## HfZrCr4 [F-43m], Hf-site Sc (ScHf), sublattice concentration 1/4
DFT (r2SCAN) results
density of states within about 0.4 eV of the Fermi level: 0.788 states/eV per atom

## Ag9Cu [Pmmm], neutral B interstitial, 40-atom cell
DFT (r2SCAN) results
density of states within about 0.4 eV of the Fermi level: 0.261 states/eV per atom

## TaIrSi [Pnma], Ta-site W (WTa), sublattice concentration 1/8
r2SCAN+SOC results
density of states within about 0.4 eV of the Fermi level: 0.325 states/eV per atom

## 4Hb-tantalum diselenide, Se-site Sb (SbSe) (site 2 of 2), sublattice concentration 1/32
r2SCAN+SOC results
remark: doubtful: the cells may differ in a second way, such as a distortion that only some of them made, so their differences needn't come from the stated change
density of states within about 0.4 eV of the Fermi level: 0.513 states/eV per atom